First-principles data

formula  space group  theory  computed band gap [eV]
rhombohedral CsDyS2  R-3m, #166  HSE06  0.00